Q: What does transition-state theory with Eckart tunneling on PW6B95-D3(BJ)//ωB97X-D3(BJ) give for the bimolecular gas-phase exchange Ti(CH3)Cl3 + Zn(C2H5)2 → Ti(C2H5)(CH3)Cl2 + Zn(C2H5)Cl (remark: not checked against measurements; part of the path wasn't followed, so the barrier may be higher; overstated, as the saddle lies below the reactants)?
A: The log10 of the bimolecular rate constant in cm³/(molecule·s) at 100 °C (high-pressure limit) is -15.8, the log10 of the bimolecular rate constant in cm³/(molecule·s) at 200 °C (high-pressure limit) is -15.9, the log10 of the bimolecular rate constant in cm³/(molecule·s) at 300 °C (high-pressure limit) is -15.9 and the log10 of the bimolecular rate constant in cm³/(molecule·s) at 400 °C (high-pressure limit) is -15.9.

Q: What does transition-state theory with Eckart tunneling on PW6B95-D3(BJ)//ωB97X-D3(BJ) give for the gas-phase ligand exchange Ta((CH3)3CN)(N(CH3)2)3 + Al(CH3)3 → Ta((CH3)3CN)(N(CH3)2)2(CH3) + Al(N(CH3)2)(CH3)2 (remark: not checked against measurements; overstated, as the saddle lies below the reactants; the pair may be trapped as a complex)?
A: The log10 of the bimolecular rate constant in cm³/(molecule·s) at 100 °C (high-pressure limit) is -13.6, the log10 of the bimolecular rate constant in cm³/(molecule·s) at 200 °C (high-pressure limit) is -14.4, the log10 of the bimolecular rate constant in cm³/(molecule·s) at 300 °C (high-pressure limit) is -14.8 and the log10 of the bimolecular rate constant in cm³/(molecule·s) at 400 °C (high-pressure limit) is -15.0.

Q: What does transition-state theory with Eckart tunneling on PW6B95-D3(BJ)//ωB97X-D3(BJ) give for the gas-phase ligand exchange NiCl2 + SiH3N(CH3)2 → Ni(N(CH3)2)Cl + SiH3Cl (remark: not checked against measurements; the pair may be trapped as a complex)?
A: The log10 of the bimolecular rate constant in cm³/(molecule·s) at 100 °C (high-pressure limit) is -15.2, the log10 of the bimolecular rate constant in cm³/(molecule·s) at 200 °C (high-pressure limit) is -15.0, the log10 of the bimolecular rate constant in cm³/(molecule·s) at 300 °C (high-pressure limit) is -14.8 and the log10 of the bimolecular rate constant in cm³/(molecule·s) at 400 °C (high-pressure limit) is -14.7.

Q: What does transition-state theory with Eckart tunneling on r²SCAN-D4//ωB97X-D3(BJ) give for the gas-phase conversion of ScBr3 to Sc(SiCl3)Br2 via silylation by Si2Cl6 with release of SiBrCl3 (remark: not checked against measurements)?
A: The log10 of the bimolecular rate constant in cm³/(molecule·s) at 100 °C (high-pressure limit) is -27.3, the log10 of the bimolecular rate constant in cm³/(molecule·s) at 200 °C (high-pressure limit) is -24.9, the log10 of the bimolecular rate constant in cm³/(molecule·s) at 300 °C (high-pressure limit) is -23.3 and the log10 of the bimolecular rate constant in cm³/(molecule·s) at 400 °C (high-pressure limit) is -22.1.

Task: estimate the transition-state theory with Eckart tunneling on CCSD(T)//ωB97X-D3(BJ) result for the gas-phase formation of W(PH2)Cl4 and HCl from WCl5 and PH3 by protonolysis (remark: the same calculation in ωB97M-V missed its lab check on rates; strong spin-orbit coupling is left out; its basis overbinds saddles with such heavy atoms, so the barrier is probably too low).
Answer: log10 of the bimolecular rate constant in cm³/(molecule·s) at 100 °C (high-pressure limit) -23.4, log10 of the bimolecular rate constant in cm³/(molecule·s) at 200 °C (high-pressure limit) -21.3, log10 of the bimolecular rate constant in cm³/(molecule·s) at 300 °C (high-pressure limit) -19.9 and log10 of the bimolecular rate constant in cm³/(molecule·s) at 400 °C (high-pressure limit) -18.8

Task: estimate the transition-state theory with Eckart tunneling on PBE0-D3(BJ)//ωB97X-D3(BJ) result for the insertion reaction SiCl(CH3)3 + SiHCl → CH3SiHClSiCl(CH3)CH3 in the gas phase (remark: the same calculation in ωB97M-V missed its lab check on rates; may be far slower at low pressure).
Answer: log10 of the bimolecular rate constant in cm³/(molecule·s) at 100 °C (high-pressure limit) -21.0, log10 of the bimolecular rate constant in cm³/(molecule·s) at 200 °C (high-pressure limit) -19.7, log10 of the bimolecular rate constant in cm³/(molecule·s) at 300 °C (high-pressure limit) -18.9 and log10 of the bimolecular rate constant in cm³/(molecule·s) at 400 °C (high-pressure limit) -18.3

Q: What does transition-state theory with Eckart tunneling on PW6B95-D3(BJ)//ωB97X-D3(BJ) give for the gas-phase reaction MoO2(acac)2 + cyclo[NHSiH2NHSiH2] → MoO(cyclo[NSiH2NHSiH2])(acac)2(OH) (second reactant: a molecular model of a silazane ring of two Si; surface modeled: silicon nitride; acac: acetylacetonate) (remark: not checked against measurements; a structure keeps a stray imaginary mode)?
A: The log10 of the bimolecular rate constant in cm³/(molecule·s) at 100 °C (high-pressure limit) is -33.0, the log10 of the bimolecular rate constant in cm³/(molecule·s) at 200 °C (high-pressure limit) is -29.6, the log10 of the bimolecular rate constant in cm³/(molecule·s) at 300 °C (high-pressure limit) is -27.4 and the log10 of the bimolecular rate constant in cm³/(molecule·s) at 400 °C (high-pressure limit) is -25.7.

Q: What does transition-state theory with Eckart tunneling on ωB97M-V//ωB97X-D3(BJ) give for the gas-phase reaction CoCp(CO)2 + SiH(OSiH3)3 → CoH(CO)2 + Si(OSiH3)3(cyclo[CHCHCHCHCH]) (second reactant: a molecular model of a hydride; surface modeled: silica) (remark: not checked against measurements; needs a change of spin, so may be far slower; another path, which needs no crossing of spins, may set the rate)?
A: The log10 k_HPL (triplet pathway, T = 100 °C, k in cm³/molecule/s) is -33.5, the log10 k_HPL (triplet pathway, T = 200 °C, k in cm³/molecule/s) is -29.6, the log10 k_HPL (triplet pathway, T = 300 °C, k in cm³/molecule/s) is -27.1 and the log10 k_HPL (triplet pathway, T = 400 °C, k in cm³/molecule/s) is -25.3.